* tetragonal (P42/nmc) ZrO2 co-doped with 3.12 at.% Si and 3.12 at.% Ti (cation basis), fully relaxed Zr30SiTiO64 supercell, one special quasi-random structure: r2SCAN+rVV10 effective coordination number of O 3.1, mean bond length of O 2.104 Å
* zinc blende ZnO with Li on 16.7% of the cation sites and Al on 16.7% of the cation sites, stress-free, one quasi-random Zn32Li8Al8O48 cell: r2SCAN+rVV10 effective coordination number of O 3.7, mean bond length of O 1.908 Å
* Ba-Mo co-doped Pbcn HfO2 (3.12 cat.% Ba, 3.12 cat.% Mo), fully relaxed Hf30BaMoO64 supercell, one special quasi-random structure: r2SCAN+rVV10 effective coordination number of O 2.8, mean bond length of O 2.071 Å
* monoclinic P21/c Hf0.25Zr0.75O2 with 12.5% cation-site Ga doping and 3.12% of O sites vacant for charge compensation, fully relaxed Zr21Hf7Ga4O62 supercell, one special quasi-random structure: r2SCAN+rVV10 effective coordination number of O 3.3, mean bond length of O 2.105 Å